Simulation summary

With DFT (PBEsol), we obtain for AlSb a calculated minimum direct band gap of 1.447 eV. Measurements on it find a smallest direct gap of 2.3 eV (zincblende, 0 K, at zone centre).